| Crystal | Symmetry | Method | Small-sphere absorption in water over the 400–700 nm range [μm²/μm³] | Small-sphere absorption in water over the 700–1350 nm range [μm²/μm³] |
|---|---|---|---|---|
| Th2Au3Zn | #44 | r²SCAN | 22 | 4.7 |